DFT results

As2CaPd in P21/m, monoclinic, P-for-As substitution (4-fold site), substituted fraction x = 1/16 / BEEF-vdW / density of states within about 0.4 eV of the Fermi level: 0.350 states/eV per atom
Ca2Ir3RhSn4 in C222, orthorhombic / DFT-LDA / density of states within about 0.4 eV of the Fermi level: 0.509 states/eV per atom